First-principles data

ZrNb<sub>3</sub>Fe (No. 160); DFT-LDA (remark: doubtful: it includes the strain energy of another functional's geometry); formation energy from the elements: 0.05 eV atom⁻¹
KScSiSe<sub>2</sub>S<sub>2</sub> (No. 4); MACE-MPA-0 (machine-learned potential); formation energy from the elements: -1.22 eV atom⁻¹
C<sub>7</sub>H<sub>10</sub>O<sub>5</sub> (No. 1); r2SCAN+rVV10; formation energy from the elements: -0.52 eV atom⁻¹
Mn6Te5S (R32); hybrid DFT (HSE06) (remark: not the ground state; doubtful: it relaxed to a cell whose proportions differ from the given one's by over 8%); formation energy from the elements: -0.70 eV atom⁻¹
ordered VS<sub>0.5</sub>Se<sub>1.5</sub> (No. 25); vdW-DF-C09 (remark: doubtful: it includes the strain energy of another functional's geometry); formation energy from the elements: -0.87 eV atom⁻¹
Sc<sub>6</sub>MnTeSe (No. 189); hybrid DFT (HSE06) (remark: doubtful: it includes the strain energy of another functional's geometry); formation energy from the elements: -0.69 eV atom⁻¹
SnPbGe<sub>2</sub> (No. 26); rSCAN (remark: doubtful: it includes the strain energy of another functional's geometry); formation energy from the elements: 0.15 eV atom⁻¹
LiYbMn<sub>2</sub>P<sub>2</sub> (No. 164); DFT (PBEsol) (remark: not the ground state; doubtful); formation energy from the elements: -0.75 eV atom⁻¹
BaSr<sub>2</sub>CaMg<sub>4</sub>Co<sub>4</sub>Ga<sub>8</sub> (No. 139); DFT (r2SCAN); formation energy from the elements: -0.24 eV atom⁻¹
NbMo3S8 (Imm2); r2SCAN+D3(BJ); formation energy from the elements: -1.11 eV atom⁻¹
Mg<sub>2</sub>HgZnTe<sub>4</sub> (No. 156); SevenNet-0 (machine-learned potential); formation energy from the elements: -0.61 eV atom⁻¹
LiAgSiSSe<sub>2</sub> (No. 4); hybrid DFT (HSE06); formation energy from the elements: -0.72 eV atom⁻¹
Cd<sub>2</sub>Al<sub>2</sub>S<sub>2</sub>Se<sub>3</sub> (No. 164); DFT (r2SCAN) (remark: doubtful: it includes the strain energy of another functional's geometry); formation energy from the elements: -0.92 eV atom⁻¹
RuNiPtIn (No. 216); DFT (PBEsol); formation energy from the elements: 0.10 eV atom⁻¹
MgLuCu<sub>2</sub> (No. 63); hybrid DFT (HSE06); formation energy from the elements: -0.14 eV atom⁻¹
ScHf<sub>3</sub>C<sub>2</sub>Te<sub>2</sub> (No. 187); DFT (PBEsol); formation energy from the elements: -0.94 eV atom⁻¹
Ta<sub>3</sub>Au<sub>2</sub> (No. 139); AM05 (remark: doubtful: it includes the strain energy of another functional's geometry); formation energy from the elements: -0.16 eV atom⁻¹
Ru2Co3Ag3 (Pmm2); hybrid DFT (HSE06) (remark: doubtful: it includes the strain energy of another functional's geometry); formation energy from the elements: 0.33 eV atom⁻¹
TiNbRu2Co2 (Imm2); r2SCAN+rVV10; formation energy from the elements: -0.11 eV atom⁻¹
Ca6Si2NF (Fm-3m); hybrid DFT (HSE06) (remark: doubtful: it includes the strain energy of another functional's geometry); formation energy from the elements: -1.12 eV atom⁻¹
MgBeHg<sub>4</sub>S<sub>6</sub> (No. 8); PET-MAD-S 1.6 (machine-learned potential); formation energy from the elements: -0.63 eV atom⁻¹
Mg4La2PtZn (Amm2); r2SCAN+SOC; formation energy from the elements: -0.47 eV atom⁻¹
TaBe2 (Fd-3m); PET-OMat-S (machine-learned potential); formation energy from the elements: -0.22 eV atom⁻¹
Li<sub>2</sub>Ba<sub>7</sub>Pb<sub>2</sub>P<sub>12</sub>O<sub>40</sub> (No. 2); vdW-DF-cx; formation energy from the elements: -2.66 eV atom⁻¹